DFT results

When a (001) film of MgYPd (about 13 Å thick (on the ordered crystal's own axes)) is calculated with AM05, the density of states within about 0.2 eV of the Fermi level is 0.782 states/eV per atom.
When a neutral Sn vacancy in Si5Ge4Sn [C2] (40-atom cell) is calculated with MS-PBEl, the theoretical widest gap near the Fermi level is 0.306 eV and the theoretical gap between filled and empty levels is 0.000 eV.
We ran r²SCAN+SOC on Sr_{Ba}^0 in hexagonal BaSr [P63/mmc] (supercell size: 36 atoms, chemical potential limit: Ba-rich) (remark: doubtful: it includes the strain energy of another functional's geometry) and found that its formation energy is -0.05 eV.
When a neutral Fe vacancy (site 3 of 5) in Fe5Co3B8 [Pm] (32-atom cell, from the pure elements) is calculated with r²SCAN+rVV10 (remark: doubtful: it includes the strain energy of another functional's geometry), the formation energy is 1.63 eV.
When a (100) slab of monoclinic TaNi5 [C2/m] (d_slab = 3.8 Å) is calculated with GGA-PBEsol, the surface energy is 2.76 J/m2.
We ran HSE on a neutral C interstitial in Ag12Zn3Ga [P4/mmm] (32-atom cell) (remark: doubtful) and found that its density of states within about 0.4 eV of the Fermi level is 0.221 states/eV per atom.
When a sheet of TaGeTe4 is calculated with r²SCAN, the density of states within about 0.4 eV of the Fermi level is 0.360 states/eV per atom.
When a sheet of HfTiV2Se8 [C2/m] (1 layer) is calculated with r²SCAN (remark: doubtful: it includes the strain energy of another functional's geometry), the formation energy is -1.08 eV/atom.
When S_{Se} (site 2 of 2) in monoclinic PtSeTe [C2/m] (1 out of 12) is calculated with r²SCAN, the density of states within about 0.4 eV of the Fermi level is 0.303 states/eV per atom.
We ran r²SCAN on a (11-20) slab of trigonal IrCu3Al6 [P3m1] (d_slab = 6.2 Å) and found that its mean distance to the nearest neighbour is 2.460 Å, its distance between the film's outermost nuclei is 4.289 Å and its shortest distance between two atoms is 2.395 Å.
When V_{O}^0 (site 1 of 3) in a sheet of As2O3 (20 atoms per supercell) is calculated with HSE, the height between the outermost atoms is 2.185 Å, the mean outward shift of the defect site's first shell of neighbours is -0.298 Å and the largest shift of a host atom is 1.677 Å.
We ran mBEEF on the (010) surface of Sc2Se3 [P21/m] (9.5 Å film) and found that its electron affinity is 4.43 eV.
When a (100) slab of tetragonal Nb2Co2In [P4/mbm] (d_slab = 3.5 Å) is calculated with r²SCAN+SOC, the density of states within about 0.2 eV of the Fermi level is 0.892 states/eV per atom, the largest spin moment on one atom is 1.677 μB and the largest orbital moment on one atom, in size is 0.075 μB.
We ran SevenNet-l3i5 (machine-learned potential) on Cs2KRhF6 [Fm-3m] and found that its formation energy is -2.44 eV/atom.
We ran r²SCAN+rVV10 on a (110) slab of tetragonal Au5Ag4Al [P4/mmm] (d_slab = 8.3 Å) and found that its work function is 4.68 eV.
We ran LDA on a (100) slab of tetragonal Ni5Zn2As [I4/mmm] (d_slab = 3.6 Å) (remark: doubtful: it includes the strain energy of another functional's geometry) and found that its surface energy is 2.10 J/m2.
When monoclinic Zn2Cd3STe4 [Cm] is calculated with PET-MAD-S 1.6 (machine-learned potential), the volume is 30.2 Å³/atom.
We ran r²SCAN on a (001) slab of monoclinic TaNb2W8 [C2/m] (d_slab = 6.9 Å) and found that its work function is 3.79 eV.
We ran GGA-PBEsol on hexagonal Y6Cu6Te2Se [P-62m] and found that its formation energy is -0.75 eV/atom.
When H_{i}^0 in rhombohedral Pt6Zn8Al [R-3] (30-atom supercell, elemental reference states) is calculated with LDA (remark: doubtful: it includes the strain energy of another functional's geometry), the formation energy is -0.32 eV.
When orthorhombic AgNi2Cu2 [Fmm2] is calculated with GGA-PBEsol, the net magnetic moment is 0.17 μB/atom.
We ran PET-MAD-S 1.6 (machine-learned potential) on a (11-20) slab of hexagonal NbRuGe [P-6m2] (d_slab = 8.5 Å) and found that its surface energy is 2.39 J/m2.
We ran HSE on monoclinic Al2In3GaN2As4 [Cm] and found that its theoretical band gap is 0.00 eV.
We ran HSE on Cd_{Ga} (site 3 of 4) in rhombohedral Ga4AlP2Sb3 [R3m] (1 out of 16) and found that its substitution energy is 0.41 eV.
We ran MACE-MPA-0 (machine-learned potential) on tetragonal Rb2K2OBr2 [I4/mmm] and found that its shear modulus (Hill average) is 7.56 GPa, its Young's modulus (Hill average) is 19.34 GPa, its elastic constant C11 is 25.76 GPa, its elastic constant C12 is 7.51 GPa, its elastic constant C13 is 8.43 GPa and its elastic constant C33 is 31.95 GPa.
We ran rev-vdW-DF2 on the (110) surface of La2Ni2Ga [Cmmm] (11.3 Å film) and found that its density of states within about 0.2 eV of the Fermi level is 0.773 states/eV per atom.
When the (110) surface of RuO2 [P42/mnm] (9.5 Å film) is calculated with HSE, the work function is 5.92 eV. In the lab, RuO2 (tetragonal, P42/mnm) shows a work function of 5.2 eV.
When Ir substituting for Nb (6-fold site) in Nb3Si2 [P4/mbm] (1 in 18) is calculated with HSE, the substitution energy is 1.21 eV.
When Fr_{i}^0 in rhombohedral Fr2HCl [R-3m] (28 atoms per supercell) is calculated with r²SCAN, the largest shift of a host atom is 0.779 Å.
We ran HSE on tetragonal MgCdSe2 [P-4m2] and found that its theoretical band gap is 2.43 eV.
We ran HSE on the (110) surface of Pt4Pd4Bi [I4/mmm] (12.0 Å film) and found that its theoretical band gap is 0.00 eV.
We ran HSE on Bi_{Se} (site 4 of 4) in trigonal MgZn2Se2Te [P3m1] (1 out of 12) (remark: doubtful: the run may have ended in a false, metastable or unconverged electronic or spin state) and found that its theoretical widest gap near the Fermi level is 1.339 eV, its theoretical gap between filled and empty levels is 0.000 eV, its net spin moment of the cell is 0.000 μB and its largest spin moment on one atom is 0.058 μB.